An O atom (bonded to 1 In, 2 Ga and 1 Zn; 3.05 Å from the defect) at interstitial H (charge -1; as H on metal; nearest metals Zn at 1.6 Å, Zn at 2.0 Å, Zn at 2.6 Å, Ga at 3.1 Å and Ga at 3.2 Å) in InGaZnO4 (amorphous, low density, 5.53 g/cm³) was studied in DFT-r2SCAN (remark: such values missed their lab check; a learned potential made the glass; usually not the lowest form at this charge; the sign means little, as η is near 1), where its ¹⁷O QCC (C_Q) equals -3.37 MHz and its electric field gradient asymmetry parameter equals 1.